Computed values

PBEsol+DMFT run on Ta5Rh in P4/mmm, under biaxial strain of -1% in the (001) plane finished: largest lasting moment of a d shell in the paramagnet = 0.000 μB, largest instantaneous moment of a d shell = 1.256 μB, mass enhancement of the quasiparticles = 1.014
PBEsol+DMFT run on Hf3Co3Ni3In2Ga in Imm2 finished: largest lasting moment of a d shell in the paramagnet = 0.592 μB, largest instantaneous moment of a d shell = 1.487 μB, mass enhancement of the quasiparticles = 1.783
PBEsol+DMFT run on Ti4C5 in I4/m finished: largest lasting moment of a d shell in the paramagnet = 0.031 μB, largest instantaneous moment of a d shell = 1.454 μB, mass enhancement of the quasiparticles = 1.024
PBEsol+DMFT run on VSnS3Se in Pm finished: largest lasting moment of a d shell in the paramagnet = 0.901 μB, largest instantaneous moment of a d shell = 1.929 μB, mass enhancement of the quasiparticles = 1.754
PBEsol+DMFT run on Mn5Ga in Cmmm finished: largest lasting moment of a d shell in the paramagnet = 2.772 μB, largest instantaneous moment of a d shell = 3.120 μB
PBEsol+DMFT run on CrCo5 in Cmmm finished: largest lasting moment of a d shell in the paramagnet = 0.425 μB, largest instantaneous moment of a d shell = 2.085 μB, mass enhancement of the quasiparticles = 1.687
PBEsol+DMFT run on Ta2NbN3 in P63/mmc finished: largest lasting moment of a d shell in the paramagnet = 0.000 μB, largest instantaneous moment of a d shell = 1.598 μB, mass enhancement of the quasiparticles = 1.043
PBEsol+DMFT run on Ta2Co3Al in Cmmm finished: largest lasting moment of a d shell in the paramagnet = 0.280 μB, largest instantaneous moment of a d shell = 1.437 μB, mass enhancement of the quasiparticles = 1.379
PBEsol+DMFT run on Hf2TiSiC4 in P3m1 finished: largest lasting moment of a d shell in the paramagnet = 0.000 μB, largest instantaneous moment of a d shell = 1.460 μB
PBEsol+DMFT run on Ti3Cu4 in I4/mmm finished: largest lasting moment of a d shell in the paramagnet = 0.369 μB, largest instantaneous moment of a d shell = 1.698 μB, mass enhancement of the quasiparticles = 1.339
PBEsol+DMFT run on Sc3CoPt2 in P4/mmm finished: largest lasting moment of a d shell in the paramagnet = 0.467 μB, largest instantaneous moment of a d shell = 1.490 μB, mass enhancement of the quasiparticles = 1.439
PBEsol+DMFT run on ZrTiGe in P-62m finished: largest lasting moment of a d shell in the paramagnet = 0.124 μB, largest instantaneous moment of a d shell = 1.637 μB, mass enhancement of the quasiparticles = 1.118
PBEsol+DMFT run on Mo3Co in Pm-3n finished: largest lasting moment of a d shell in the paramagnet = 0.524 μB, largest instantaneous moment of a d shell = 1.768 μB, mass enhancement of the quasiparticles = 1.440
PBEsol+DMFT run on ordered Co4Si0.5Ge0.5 in P4/m finished: largest lasting moment of a d shell in the paramagnet = 0.535 μB, largest instantaneous moment of a d shell = 1.520 μB, mass enhancement of the quasiparticles = 1.899
PBEsol+DMFT run on MgV2Te4 in C2/m finished: largest lasting moment of a d shell in the paramagnet = 2.265 μB, largest instantaneous moment of a d shell = 2.695 μB
PBEsol+DMFT run on PtPd3Mn4 in I4/mmm, uniaxial strain ε = -3.6% along [100] finished: largest lasting moment of a d shell in the paramagnet = 3.942 μB, largest instantaneous moment of a d shell = 4.033 μB